Simulation summary

formula & case & functional & remark & threshold Xe ion energy for any lasting displacement damage [eV] & threshold electron energy for any lasting knock-on damage [keV] \\
\hline
Se2W & recoiling Se atom, 2H stacking, CN = 3 (W), 150-atom cell, 0 K, cell parameters from r2SCAN+rVV10, launched about 3° from a bond line but away from the bonded atom, 98° off the nearest bond, 133° to c, miss distance 2.3 Å from the Se atom 3.0 Å in front & r2SCAN molecular dynamics & not checked against measurements; from the kinematics of one head-on collision with a free atom & 11.1 & 291 \\